Al in place of Ti at the 180° domain wall on (100) in tetragonal PbTiO3 (with a and b clamped to SrTiO3, charge -1, defect at (0.5, 0.5, 0.5) of the non-polar parent's cell, one defect per 65 Å² of wall, wall moving held flat) was studied in PBEsol on r2SCAN+rVV10 geometries (remark: not checked against measurements; uncorrected for its images' field, which can attract the wall), where its barrier for the wall to step through the defect (easier direction) equals 0.205 eV, its barrier for the wall to step through the defect (harder direction) equals 0.205 eV, its highest overall climb for the wall to pass the defect (easier direction) equals 0.438 eV and its highest overall climb for the wall to pass the defect (harder direction) equals 0.439 eV.
Within PBEsol on r2SCAN+rVV10 geometries, Gd on the Al site at the 180° domain boundary on the (21-30) plane in wurtzite AlN (IDB* structure, kink-kink separation 2.5 cells, kink-mediated wall motion using the existing kinks, defect charge state q = 0, areal density 1/(82 Å²) on the wall) (remark: not checked against measurements) is found to have a barrier for the wall to step through the defect (easier direction) of 0.720 eV, a barrier for the wall to step through the defect (harder direction) of 0.756 eV, a highest overall climb for the wall to pass the defect (easier direction) of 1.073 eV, a highest overall climb for the wall to pass the defect (harder direction) of 1.083 eV and a barrier for the same area of wall without the defect of 0.940 eV.